crystal & case & method & transition-state interatomic distance of the Si–H bond broken in the reaction [Å] & lower bound on the magnitude of the imaginary frequency at the transition state [cm⁻¹] \\
\hline
Co(0001) clean surface & reaction SiH3* → SiH2* + H* (further dissociation; following SiH4 → SiH3* + H*; the grafted Si is bonded to three Co of the surface), surface supercell of 0.84 nm² & r²SCAN+rVV10 & 1.98 & 491 \\